BEEF-vdW gives S_Se in a sheet of TiSe2 (1 in 24) a calculated energy separation between the highest filled and lowest empty states of 0.000 eV.
r2SCAN meta-GGA gives neutral Al_Se (site 2 of 2) in CaAl2Se4 in Cccm, orthorhombic (28-atom cell) an average outward displacement of the defect's nearest neighbors of -0.175 Å and a greatest distance moved by any host atom of 1.018 Å.
GGA-PBEsol gives a (001)-oriented slab of Sr2Pd (about 10 Å thick, with Ca for the outermost Sr) a near-Fermi-level density of states (DOS, window half-width ≈ 0.2 eV) of 0.660 states/eV per atom.
HSE06+D3(BJ) gives HfNbTe4 in P-3m1, trigonal a near-Fermi-level density of states (DOS, window half-width ≈ 0.4 eV) of 0.376 states/eV per atom.
r2SCAN meta-GGA predicts that Ba2ZnNAs(010) in P21/m, monoclinic (4.1 Å film) has a conduction band minimum below the vacuum level of 1.24 eV.
HSE06 hybrid DFT gives Ga_Cu in stannite-type Cu2CdSiTe4 (1 in 8) a calculated energy separation between the highest filled and lowest empty states of 0.000 eV and a largest atomic spin magnetic moment of 0.000 Bohr magnetons.
HISS predicts that Ge_Fe in L12 Fe3Pt in Pm-3m, cubic (1 in 24) (remark: doubtful: the cells may differ in a second way, such as a distortion that only some of them made, so their differences needn't come from the stated change) has a near-Fermi-level density of states (DOS, window half-width ≈ 0.4 eV) of 0.304 states/eV per atom, a spin polarization near the Fermi level of -26.23 %, a M_tot per cell of 75.56 Bohr magnetons and a largest atomic spin magnetic moment of 3.428 Bohr magnetons.
PET-OMat-S (machine-learned potential) predicts that Sc3SiTe2(010) in C2/m, monoclinic (6.0 Å film) has a γ_surf of 1.31 J m-2.
BLYP gives the (110) surface of zircon-type ScVO4 in I41/amd (7.2 Å film) a conduction band minimum below the vacuum level of 4.73 eV.
r2SCAN+SOC predicts that TaNb4Mo5(110) in P4/mmm, tetragonal (9.0 Å film) (remark: doubtful: it includes the strain energy of another functional's geometry) has a γ_surf of 2.75 J m-2.
r2SCAN+rVV10 gives a 2D form of WMoO6 in Pm, monoclinic (1 layer) a calculated bandgap energy of 1.54 eV.
MACE-MPA-0 (machine-learned potential) gives IrNi6Cu in Fmmm, orthorhombic an atomic volume of 11.6 Å³ per atom.